Computed values

otherwise hydrogen-terminated Si(110) surface, band of the Ge-H stretch of GeH3 bonded to Ge (one mode per cell) at the reacting site before the step GeH3* → GeH* + H2(g) (at two bonded surface atoms (Ge-GeH3 and Ge-H)), simulation cell of 1.3 nm² by DFT-PBEsol (remark: not checked against measurements) → out-of-plane IR intensity per cell 0.4 km/mol
amorphous SiO₂ with 4.1 OH/nm², band of the symmetric C-H stretch of CH3 bonded to C (3 modes per cell) at the reacting site before the step O-H* + O-Hf(NEtMe)3* → (O)2Hf(NEtMe)2* + HNEtMe (earlier: Hf(NEtMe)4 binds at O-H and loses NEtMe as HNEtMe), simulation cell of 1.5 nm² by DFT-PBEsol (remark: not checked against measurements; one small patch, and a learned potential made the glass) → out-of-plane IR intensity per cell 17 km/mol